{"formula": "intermetallic CrPt7", "sg": "Fm-3m, No. 225", "xc": "HSE06", "DOS within ~0.4 eV of EF [states/eV per atom]": 0.856, "spin polarization P close to the Fermi level [%]": 9.92, "largest single-site spin moment (m_max) [Bohr magnetons]": 3.650}
{"formula": "intermetallic Sc4Rh2CoZn", "sg": "R-3m, No. 166", "case": "La incorporated on the Sc sublattice (next to 1 Co, 4 Rh, 6 Sc and 3 Zn), 1-in-16 replacement", "xc": "optB88-vdW", "DOS within ~0.4 eV of EF [states/eV per atom]": 0.577}
{"formula": "intermetallic Ta6VRu", "sg": "I4/mmm, No. 139", "case": "Cu incorporated on the Ru sublattice, 1-in-4 replacement", "xc": "r2SCAN", "unit-cell edge length a [Å]": 4.534, "c [Å]": 13.06, "mean distance between the dopant and its 8 nearest neighbours [Å]": 2.765, "change in average atomic volume [%]": -0.036}
{"formula": "La2RuPt3As4 (lanthanum ruthenium platinum arsenide)", "sg": "P-4m2, No. 115", "case": "neutral Pt vacancy defect (5-fold site), 30 atoms per supercell, pure elements as reference", "xc": "MACE-MPA-0 (machine-learned potential)", "formation energy E_f [eV]": 1.26}
{"formula": "HfSTe", "sg": "P2/m, No. 10", "case": "2D sheet, 1-layer", "xc": "HSE06+D3(BJ)", "remark": "doubtful", "work function Φ [eV]": 4.92}
{"formula": "intermetallic Hf2TaPt9", "sg": "P4/mmm, No. 123", "case": "neutral Hf vacancy defect, 24 atoms per supercell, pure elements as reference", "xc": "SevenNet-0 (machine-learned potential)", "formation energy E_f [eV]": 4.26}
{"formula": "LaScNiP2 (lanthanum scandium nickel phosphide)", "sg": "P6_3mc, No. 186", "case": "(10-10) slab, t_film = 6.9 Å", "xc": "MACE-MPA-0 (machine-learned potential)", "E_surf [J m-2]": 1.42}
{"formula": "K2LiAlH6", "sg": "Fm-3m", "case": "Ba substituting for K, 1 in 8", "xc": "r2SCAN", "remark": "doubtful", "unit-cell edge length a [Å]": 7.853, "mean distance between the dopant and its 12 nearest neighbours [Å]": 2.726, "change in average atomic volume [%]": 3.524}
{"formula": "HfMoN2", "sg": "P-6m2", "case": "neutral B interstitial, 32-atom cell, from the pure elements", "xc": "r2SCAN-L", "remark": "doubtful: it includes the strain energy of another functional's geometry", "formation energy E_f [eV]": 1.17}
{"formula": "Mg2S3Se2Te5Zn8", "sg": "Pm, No. 6", "xc": "r2SCAN", "atomic volume [A^3/atom]": 25.2}
{"formula": "intermetallic BaCa2Mg9", "sg": "C2/m, No. 12", "case": "Sn incorporated on the Mg sublattice (site 2 of 3), 1-in-27 replacement", "xc": "optPBE-vdW", "remark": "doubtful: it includes the strain energy of another functional's geometry", "substitutional energy [eV]": -0.80}
{"formula": "PtZn7", "sg": "Fm-3m", "case": "Pd substituting for Pt, 25% Pd", "xc": "optB88-vdW", "DOS within ~0.4 eV of EF [states/eV per atom]": 0.283}
{"formula": "Ca2IrO4", "sg": "Cmmm", "case": "neutral Ca interstitial, 28-atom cell, from the pure elements", "xc": "MACE-MPA-0 (machine-learned potential)", "formation energy E_f [eV]": -3.22}
{"formula": "Cd3Hg2SeTe4(11-20) slab", "sg": "R3m, No. 160", "case": "t_film = 9.1 Å", "xc": "r2SCAN+D3(BJ)-ATM", "E_surf [J m-2]": 0.29}
{"formula": "intermetallic RhCo2Ni2Al5", "sg": "P4/mmm, No. 123", "xc": "HSE06", "remark": "doubtful: it includes the strain energy of another functional's geometry", "formation energy per atom [eV/atom]": -0.78}
{"formula": "Li4H16AsP3C4O12", "sg": "P1, No. 1", "xc": "MACE-MPA-0+D3(BJ) (machine-learned potential)", "remark": "doubtful: the cell isn't fully relaxed", "atomic volume [A^3/atom]": 10.4}
{"formula": "BaLi2SSe3Si", "sg": "Cm, No. 8", "case": "Sb incorporated on the Se sublattice (site 1 of 2), 1-in-12 replacement", "xc": "r2SCAN", "net μ_spin per cell [Bohr magnetons]": 1, "largest single-site spin moment (m_max) [Bohr magnetons]": 0.272}
{"formula": "4H-CSi", "case": "Zn incorporated on the Si sublattice (site 2 of 2), 1-in-16 replacement", "xc": "PBEsol+SOC", "remark": "doubtful: the moment doesn't fit the electron count, so bands are partly filled on this k-mesh", "net μ_spin per cell [Bohr magnetons]": 0.533, "largest single-site spin moment (m_max) [Bohr magnetons]": 0.052, "maximum on-site orbital magnetic moment (absolute value) [Bohr magnetons]": 0.001}
{"formula": "Li4CuCl5", "sg": "R3m", "case": "Br substituting for Cl (site 5 of 5), 20% Br", "xc": "HSE06", "calculated maximum gap around the Fermi energy [eV]": 3.614, "calculated highest occupied to lowest unoccupied eigenvalue gap [eV]": 3.614}
{"formula": "intermetallic Ti5WZn2(100) slab", "sg": "I4/mmm, No. 139", "case": "t_film = 11.3 Å", "xc": "HISS", "remark": "doubtful: it includes the strain energy of another functional's geometry", "E_surf [J m-2]": 2.32}
{"formula": "GeLa2Pd2Si3", "sg": "Amm2, No. 38", "xc": "SCAN+rVV10", "DOS within ~0.4 eV of EF [states/eV per atom]": 0.364}
{"formula": "AlCCr2 MAX phase", "sg": "P6_3/mmc, No. 194", "case": "Si incorporated on the Cr sublattice, 1-in-16 replacement", "xc": "PBEsol", "remark": "doubtful", "DOS within ~0.4 eV of EF [states/eV per atom]": 0.766, "spin polarization P close to the Fermi level [%]": 10.65, "net μ_spin per cell [Bohr magnetons]": 4.826, "largest single-site spin moment (m_max) [Bohr magnetons]": 0.723}
{"formula": "intermetallic ScPdAuAg(100) slab", "sg": "I-4m2, No. 119", "case": "t_film = 8.0 Å", "xc": "PBEsol", "work function Φ [eV]": 4.26}
{"formula": "intermetallic U2Fe2Sn(100) slab", "sg": "P4/mbm, No. 127", "case": "t_film = 3.6 Å", "xc": "PBEsol", "remark": "doubtful: differences from other cells or methods may come from unequal k-meshes, smearings or other settings", "largest single-site spin moment (m_max) [Bohr magnetons]": 1.492}
{"formula": "intermetallic FeNi2(10-10) slab", "sg": "P-62m, No. 189", "case": "t_film = 17.6 Å", "xc": "HSE06", "remark": "doubtful: the cells may be in different spin or electronic states, so their differences needn't come from the stated change", "work function Φ [eV]": 4.52}
{"formula": "NiCu3", "case": "(001) film, about 13 Å thick ({10-10} on the underlying hexagonal axes), with Fe for the outermost Cu", "xc": "HSEsol", "DOS within ~0.2 eV of EF [states/eV per atom]": 0.285, "spin polarization P close to the Fermi level [%]": -17.25, "largest single-site spin moment (m_max) [Bohr magnetons]": 3.336}
{"formula": "Ca2Zn3Ge (calcium zinc germanide)", "sg": "Pmc2_1, No. 26", "xc": "PET-OMAD-S (machine-learned potential)", "atomic volume [A^3/atom]": 19.9}
{"formula": "HfNbTi3C5 (hafnium niobium titanium carbide)", "sg": "I4mm, No. 107", "xc": "PBEsol", "formation energy per atom [eV/atom]": -0.87}
{"formula": "intermetallic Hf2MoGa5", "sg": "I4/mmm, No. 139", "xc": "r2SCAN", "unit-cell edge length a [Å]": 5.717, "c [Å]": 8.111}
{"formula": "Ni3CuO (nickel copper oxide)", "sg": "Pm-3m, No. 221", "case": "neutral Ni-on-Cu antisite, 40-site supercell", "xc": "PBEsol", "average outward displacement of the defect's nearest neighbors [Å]": -0.006, "maximum displacement of a host atom from its unrelaxed position [Å]": 0.006}
{"formula": "SrCa2ZnN (strontium calcium zinc nitride)", "sg": "Pmmm, No. 47", "case": "C incorporated on the N sublattice, 1-in-6 replacement", "xc": "r2SCAN", "unit-cell edge length a [Å]": 4.893, "lattice constant b [Å]": 4.900, "c [Å]": 5.297, "mean distance between the dopant and its 6 nearest neighbours [Å]": 2.580, "change in average atomic volume [%]": 1.866}
{"formula": "intermetallic Mg8YAg4", "sg": "C2/m, No. 12", "case": "neutral Mg-on-Ag antisite, 26-site supercell", "xc": "AM05", "DOS within ~0.4 eV of EF [states/eV per atom]": 0.492}